Computed values

Formula & Space group & Functional & Change of the gap with temperature near 300 K at a fixed lattice, with r2SCAN's phonons [meV/K] \\
\hline
Zn2PtO4 & Imma & r²SCAN & -0.309 \\
SrHgO2 & R-3m, #166 & r²SCAN & -0.923 \\